Calculations on Er-doped tetragonal (P42/nmc) ZrO2 with Er on 6.25% of cation sites and compensating vacancies on 1.56% of O sites (clamped to the polar phase's (001) plane at 0% biaxial strain, in its own lowest orientation, one quasi-random Zr30Er2O63 cell) with GGA-PBEsol (remark: not checked against measurements) yield a one third of the trace of the optical dielectric tensor of 5.46.
With HSE, we obtain for Ni-doped tetragonal (P42/nmc) Hf0.5Zr0.5O2 with Ni on 6.25% of cation sites and compensating vacancies on 3.12% of O sites (stress-free, one quasi-random Hf15Zr15Ni2O62 cell) (remark: not checked against measurements; the tetragonal cell is distorted, and is tetragonal only on average) a one third of the trace of the optical dielectric tensor of 4.51.
With r²SCAN, we obtain for tetragonal (P42/nmc) ZrO2 with Al on 6.25% of the cation sites and Ta on 6.25% of the cation sites (clamped to the polar phase's (001) plane at -2% biaxial strain, in its own lowest orientation, one quasi-random Zr28Al2Ta2O64 cell) (remark: not checked against measurements; the tetragonal cell is distorted, and is tetragonal only on average) a one third of the trace of the optical dielectric tensor of 5.00.
Calculations on Be-doped tetragonal (P42/nmc) ZrO2 with Be on 6.25% of cation sites and compensating vacancies on 3.12% of O sites (stress-free, one quasi-random Zr30Be2O62 cell) with r2SCAN+rVV10 (remark: not checked against measurements) yield a one third of the trace of the optical dielectric tensor of 4.93.
Calculations on O-deficient, Fe-doped monoclinic ZrO2 (P21/c), 6.25% of cation sites holding Fe and 1.56% of O sites empty for charge neutrality (stress-free, one quasi-random Zr30Fe2O63 cell) with DFT-LDA (remark: not checked against measurements) yield a one third of the trace of the optical dielectric tensor of 5.45.
Calculations on O-deficient, In-doped monoclinic HfO2 (P21/c), 6.25% of cation sites holding In and 1.56% of O sites empty for charge neutrality (stress-free, one quasi-random Hf30In2O63 cell) with HSE (remark: not checked against measurements) yield a one third of the trace of the optical dielectric tensor of 4.23.
With r2SCAN+rVV10, we obtain for monoclinic (P21/c) HfO2 with N on 1.56% of the anion sites and F on 1.56% of the anion sites (stress-free, Hf32O62NF cell) (remark: not checked against measurements) a one third of the trace of the optical dielectric tensor of 4.59.
Calculations on Y-doped tetragonal (P42/nmc) Hf0.5Zr0.5O2 with Y on 18.8% of cation sites and compensating vacancies on 4.69% of O sites (stress-free, one quasi-random Hf13Zr13Y6O61 cell) with GGA-PBEsol (remark: not checked against measurements; the tetragonal cell is distorted, and is tetragonal only on average; nearer to cubic than to tetragonal) yield a one third of the trace of the optical dielectric tensor of 5.13.
Calculations on tantalum- and nitrogen-doped tetragonal HfO2 (space group P42/nmc) with Ta on 3.12% of the cation sites and N on 1.56% of the anion sites (stress-free, one quasi-random Hf31TaO63N cell) with r2SCAN+rVV10 (remark: not checked against measurements; the tetragonal cell is distorted, and is tetragonal only on average; the cell is held, and may deform if free; the atoms moved further after the cell was relaxed, which leaves some stress) yield a one third of the trace of the optical dielectric tensor of 4.79.
Calculations on Al-doped tetragonal (P42/nmc) HfO2 with Al on 6.25% of cation sites and compensating vacancies on 1.56% of O sites (clamped to the polar phase's (001) plane at +2% biaxial strain, in its own lowest orientation, one quasi-random Hf30Al2O63 cell) with r²SCAN (remark: not checked against measurements; the tetragonal cell is distorted, and is tetragonal only on average) yield a one third of the trace of the optical dielectric tensor of 4.55.
With HSE, we obtain for La-doped t-ZrO2 (P42/nmc, 12.5% cation substitution, 3.12% of O sites vacant for charge compensation, dopants filling successive cation planes normal to the polar-phase c axis) (stress-free, Zr28La4O62 cell) (remark: not checked against measurements; the tetragonal cell is distorted, and is tetragonal only on average) a one third of the trace of the optical dielectric tensor of 4.61.
Calculations on the P42/nmc tetragonal modification of Hf0.5Zr0.5O2 (clamped to the polar phase's (011) plane at -1% biaxial strain, in its own lowest orientation, one quasi-random Hf16Zr16O64 cell) with GGA-PBEsol (remark: not checked against measurements) yield a one third of the trace of the optical dielectric tensor of 5.38.
With DFT-LDA, we obtain for P42/nmc HfO2 with 12.5 cation% Si layered plane by plane into adjacent cation planes normal to the polar phase's c-axis (stress-free, Hf28Si4O64 cell) (remark: not checked against measurements; the tetragonal cell is distorted, and is tetragonal only on average; the atoms moved further after the cell was relaxed, which leaves some stress) a one third of the trace of the optical dielectric tensor of 4.96.
With DFT-LDA, we obtain for tetragonal Hf0.5Zr0.5O2:Ti (P42/nmc, Ti at 6.25% of cations) (clamped to the polar phase's (001) plane at -1% biaxial strain, in its own lowest orientation, one quasi-random Hf15Zr15Ti2O64 cell) (remark: not checked against measurements) a one third of the trace of the optical dielectric tensor of 5.49.
With HSE, we obtain for Eu-doped tetragonal (P42/nmc) HfO2 with Eu on 6.25% of cation sites and compensating vacancies on 1.56% of O sites (stress-free, one quasi-random Hf30Eu2O63 cell) (remark: not checked against measurements; the tetragonal cell is distorted, and is tetragonal only on average; the cell is held, and may deform if free) a one third of the trace of the optical dielectric tensor of 4.39.
Calculations on tetragonal (P42/nmc) HfO2 with Ba on 3.12% of the cation sites and compensating vacancies on 1.56% of the O sites (stress-free, one quasi-random Hf31BaO63 cell) with r²SCAN (remark: not checked against measurements; the tetragonal cell is distorted, and is tetragonal only on average) yield a one third of the trace of the optical dielectric tensor of 4.72.
With r2SCAN+rVV10, we obtain for Hf0.5Zr0.5O2 in the polar orthorhombic Pca2_1 structure with Al replacing 6.25% and Sc replacing 6.25% of the cations, charge-balanced by vacancies on 3.12% of the O sites (stress-free, one quasi-random Hf14Zr14Al2Sc2O62 cell) (remark: not checked against measurements; a more distorted form of the stress-free polar phase is lower) a one third of the trace of the optical dielectric tensor of 4.76.
With r²SCAN, we obtain for La/Ta co-doped tetragonal ZrO2 (P42/nmc) with 12.5% La and 12.5% Ta on the cation sites (stress-free, one quasi-random Zr24La4Ta4O64 cell) (remark: not checked against measurements; the tetragonal cell is distorted, and is tetragonal only on average) a one third of the trace of the optical dielectric tensor of 5.02.
Calculations on polar orthorhombic (Pca21) ZrO2 with La on 12.5% of the cation sites, Ce on 6.25% of the cation sites and compensating vacancies on 3.12% of the O sites (stress-free, one quasi-random Zr26La4Ce2O62 cell) with r2SCAN+rVV10 (remark: not checked against measurements; the polar phase is strongly distorted) yield a one third of the trace of the optical dielectric tensor of 5.08.
With r²SCAN, we obtain for Sc-doped tetragonal (P42/nmc) HfO2 with Sc on 18.8% of cation sites and compensating vacancies on 4.69% of O sites (stress-free, one quasi-random Hf26Sc6O61 cell) (remark: not checked against measurements; the tetragonal cell is distorted, and is tetragonal only on average; nearer to cubic than to tetragonal) a one third of the trace of the optical dielectric tensor of 4.65.
Calculations on polar orthorhombic (Pca21) Hf0.5Zr0.5O2 with Ta on 3.12% of the cation sites and N on 1.56% of the anion sites (stress-free, one quasi-random Zr16Hf15TaO63N cell) with DFT-LDA (remark: not checked against measurements) yield a one third of the trace of the optical dielectric tensor of 5.43.
Calculations on polar orthorhombic HfO2 (space group 29) with cation-site Al at 18.8% and compensating O vacancies on 4.69% of the O sublattice (stress-free, one quasi-random Hf26Al6O61 cell) with DFT-LDA (remark: not checked against measurements; the polar phase is strongly distorted) yield a one third of the trace of the optical dielectric tensor of 4.82.
With r²SCAN, we obtain for monoclinic (P21/c) Hf0.5Zr0.5O2 with Mg on 6.25% of the cation sites and compensating vacancies on 3.12% of the O sites (stress-free, one quasi-random Hf15Zr15Mg2O62 cell) (remark: not checked against measurements) a one third of the trace of the optical dielectric tensor of 4.56.
Calculations on polar orthorhombic Hf0.5Zr0.5O2 (space group 29) with cation-site Ba at 6.25% and compensating O vacancies on 3.12% of the O sublattice (stress-free, one quasi-random Hf15Zr15Ba2O62 cell) with HSE (remark: not checked against measurements) yield a one third of the trace of the optical dielectric tensor of 4.49.